Computed values

Compound  Space group  Theory  Calculated band gap [eV]  experimental value
H3B7O9  R3, No. 146  PBE  6.04  -
InSiSe3  R-3, No. 148  HSE06  1.68  -
Ti3Nb2RhSn3  P63/mcm, No. 193  r2SCAN  0.00  -
rock-salt BaO  Fm-3m  DD-r2SCANH with spin-orbit coupling  4.29  band gap 4.0 eV (rocksalt)